DFT results

formula & space group & theory & band gap E_g neglecting spin-orbit coupling (r2SCAN) [eV] \\
\hline
chalcopyrite NaPN2 & No. 122 & r²SCAN & 5.30 \\